Simulation summary

| formula | symmetry | case | theory | remark | result | observed |
|---|---|---|---|---|---|---|
| monoclinic FePSe | P2₁/c | uniaxial strain ∥ [001]: -1.5% | vdW-DF-cx | - | computed min. direct gap 0.689 eV | - |
| trigonal SrLaZn₂Si₂ | P3̄m1 | +0.75% biaxial strain parallel to (0001) | LAK | - | computed energy gap 0.0 eV | - |
| V8Cd | I4/mmm | - | PET-MAD-S 1.6 (machine-learned potential) | without LO-TO splitting | maximum zone-center phonon frequency (no LO-TO splitting) 304 cm⁻¹ | - |
| LaSc3Se6 | Imm2 | - | r²SCAN | - | V/N 26 Å^3/atom | - |
| CO₂ phase III | - | - | HSE06+D3 | - | mass per unit volume 1.607 g cm⁻³; average nearest-neighbour interatomic distance 1.162 Å; c 6.561 Å; closest interatomic contact involving carbon 1.162 Å | CO2 (cubic, Pa-3): density = 1.56 g/cm³ (194 K) |
| rhombohedral TiSiC₂ | R3m | ordered R3m structure with 38% unlike-atom pairs | PET-OMAD-S (machine-learned potential) | - | incompressibility 180 GPa | - |
| monoclinic PdGeS₄ | P2/m | - | HSE06+D3(BJ) | - | computed min. direct gap 1.188 eV | - |
| hexagonal Pd₂Si₃ | P6₃/mmc | - | r²SCAN | - | V/N 16 Å^3/atom | - |
| tetragonal Ga₇N₂P₅ | I4̄m2 | uniaxial strain ∥ [001]: +0.75% | r²SCAN | - | ⟨ε_⊥⟩ -0.228 % | - |
| tetragonal RuGe₂ | I4/mcm | - | r²SCAN | - | V/N 16 Å^3/atom | - |
| monoclinic La₂ScInO₆ | P2₁/c | - | r2SCANh | - | computed energy gap 5.2 eV | - |
| tetragonal Mn₅Ga₂Ge | I4̄m2 | -2% biaxial strain parallel to (001) | GGA-PBEsol | not the ground state | DOS within ~0.4 eV of E_F 1.045 states/eV per atom; maximum site-projected spin moment 2.413 μ_B; strain-induced change in total energy 3.929 meV atom⁻¹; average in-plane stress (tensile positive) -3.063 GPa | - |
| rhombohedral MgTi₄Ag₂Zn | R3̄m | - | PET-OMat-S (machine-learned potential) | - | V/N 18 Å^3/atom | - |
| tetragonal CrAs | I4₁md | - | PBEsol+SOC | - | DOS within ~0.2 eV of E_F 1.014 states/eV per atom; maximum site-projected spin moment 2.892 μ_B; largest orbital moment magnitude on any atom 0.011 μ_B | CrAs (MnP type, Pnma): ordered moment = 1.67 μB (for Cr, double-helix order) |
| trigonal W₃Cr₃C₂N₄ | P3m1 | in the unit cell of Nb₃Cr₃C₂N₄ | r²SCAN | - | average nearest-neighbour interatomic distance 2.099 Å; average nearest-neighbor distance at the 6-coordinate W site 2.180 Å | - |
| KrF3 | P21/c | at 1.5 GPa | HSE06+D3(BJ) | - | computed energy gap 4.8 eV | - |
| tetragonal TaRhCo₂ | P4/mmm | -3% biaxial strain parallel to (100) | revTPSS | - | DOS within ~0.2 eV of E_F 0.791 states/eV per atom; mean carrier speed at the Fermi energy 3.152 10⁵ m/s | - |
| Nb3Ru4In | R-3m | +1.5% biaxial strain in the (0001) plane, other dimensions held | rMS-RPBEl | - | computed energy gap 0.0 eV | - |
| rhombohedral VTiNbS₆ | R3 | in the unit cell of VHfNbS₆ | HSE06+D3(BJ) | - | magnetization M 0.2 μB per atom | - |
| orthorhombic In₂AlAsSb₂ | F222 | - | PET-OMAD-S (machine-learned potential) | - | formation energy 0.0 eV/atom | - |
| tetragonal Zr₂CoPtCu₂Ga₂ | P4̄m2 | - | r²SCAN | - | V/N 15 Å^3/atom | - |
| rhombohedral Cu₃AgAl₄O₈ | R3̄m | - | AM05 | doubtful | m_h* (harmonic average over directions) 1.064 m_0 | - |
| rhombohedral LaScRu₂O₆ | R3 | - | LDA | - | DOS within ~0.2 eV of E_F 0.771 states/eV per atom; near-E_F spin polarization -27.10 %; maximum site-projected spin moment 0.468 μ_B | - |
| monoclinic Ge₃PbC₄ | Pm | - | GGA-PBEsol | - | formation energy 0.9 eV/atom | - |
| orthorhombic Sc₅Ga₃N₈ | C222 | - | LDA | - | computed energy gap 1.0 eV | - |
| tetragonal LiAgAl₂Se₄ | I4̄2m | - | r²SCAN | doubtful | m_h* (harmonic average over directions) 1.060 m_0 | - |
| orthorhombic LiCoCl₃ | Cmc2₁ | - | r2SCAN+D3(BJ) | - | computed energy gap 1.6 eV | - |
| tetragonal Ca₃HfTiO₇ | I4mm | - | GW (G0W0@HSE06) | - | computed min. direct gap 4.375 eV | - |
| trigonal InAl₃N₃As | P3m1 | - | SCAN+rVV10 | - | formation energy -0.7 eV/atom | - |
| orthorhombic Sb₂S₂Se | Pnnm | - | PET-OMAD-S+D3(BJ) (machine-learned potential) | - | G_H 23.91 GPa; VRH Young's modulus 60.71 GPa; highest phonon frequency at q = 0 for the cell used in the calculation 245.3 cm⁻¹; Poisson's ratio (Hill) 0.269; aggregate compressional wave velocity V_P 3.828 km/s; shear sound speed (polycrystalline) 2.151 km/s | - |
| rhombohedral PbZrPI | R3m | - | sX-LDA | - | computed energy gap 0.0 eV | - |
| orthorhombic Sc₄TaP₅ | Immm | - | r2SCAN-L | - | DOS within ~0.2 eV of E_F 0.259 states/eV per atom | - |